{"compound": "Mg2Cd2HgSe5", "space_group": "Imm2", "method": "HSE06", "formation energy from the elements [eV atom⁻¹]": -0.9}
{"compound": "ZrFeIrIn", "space_group": "F-43m", "method": "r2SCAN", "formation energy from the elements [eV atom⁻¹]": -0.3}
{"compound": "CrNbC2", "space_group": "Pmm2", "method": "HSE06", "formation energy from the elements [eV atom⁻¹]": 0.3}
{"compound": "Ca5Mg", "space_group": "P-6m2", "method": "PET-OMAD-S (machine-learned potential)", "formation energy from the elements [eV atom⁻¹]": 0.0}
{"compound": "RhCu7", "space_group": "Fm-3m", "method": "r2SCAN+rVV10", "formation energy from the elements [eV atom⁻¹]": 0.0}
{"compound": "Hf2SnGeO8", "space_group": "C222", "method": "PBEsol", "formation energy from the elements [eV atom⁻¹]": -2.6}
{"compound": "TiNb2", "space_group": "Cmmm", "method": "RPA@r2SCAN", "formation energy from the elements [eV atom⁻¹]": 0.1}
{"compound": "Ba2F5", "space_group": "Ibam", "method": "HSE06", "formation energy from the elements [eV atom⁻¹]": -3.3}
{"compound": "Zn5NiO6", "space_group": "C2/m", "method": "PBEsol", "formation energy from the elements [eV atom⁻¹]": -1.2}
{"compound": "Sr3CaSO3", "space_group": "Pm-3m", "method": "MACE-MPA-0 (machine-learned potential)", "formation energy from the elements [eV atom⁻¹]": -2.5}
{"compound": "In2PtAg", "space_group": "P4/mmm", "method": "HSE06", "remark": "doubtful: it includes the strain energy of another functional's geometry", "formation energy from the elements [eV atom⁻¹]": -0.3}
{"compound": "Ga3AlNAs3", "space_group": "Cm", "method": "LDA", "formation energy from the elements [eV atom⁻¹]": -0.4}